Pt3SeS3Te2 (P3m1), P3m1 order with 33% unlike pairs by HSE06+D3(BJ) → electronic density of states near the Fermi level (within about 0.4 eV) 0.223 states/eV per atom
Ti₆C₂O (P4₂/mnm) by DFT-r2SCAN → electronic density of states near the Fermi level (within about 0.4 eV) 0.527 states/eV per atom
SnW₃Se₅Te₃ (P3m1), on the lattice of VW3Se5Te3 by rVV10 → electronic density of states near the Fermi level (within about 0.4 eV) 0.518 states/eV per atom
Ni₈AgSn₃ (P6̄m2) by HLE17 → electronic density of states near the Fermi level (within about 0.4 eV) 0.587 states/eV per atom
CoNiAl₁₂ (P1̄), +1.2% uniaxial strain along [001] by DFT-r2SCAN → electronic density of states near the Fermi level (within about 0.4 eV) 0.380 states/eV per atom
MgWSe₄ (P2/c) by v2-sregTM → electronic density of states near the Fermi level (within about 0.4 eV) 0.258 states/eV per atom
HfCr₂AlC₂ (P6₃/mmc) by DFT-PBEsol → electronic density of states near the Fermi level (within about 0.4 eV) 0.676 states/eV per atom, spin polarization around the Fermi energy 26.05 %, Hill shear modulus 116.5 GPa, polycrystalline Young's modulus (Hill) 285.1 GPa, c11 321.2 GPa, c12 75.51 GPa
La₂Pd₃PtAgGa₃ (Cm) by DFT-r2SCAN (remark: doubtful: it relaxed to a cell whose proportions differ from the given one's by over 8%) → electronic density of states near the Fermi level (within about 0.4 eV) 0.561 states/eV per atom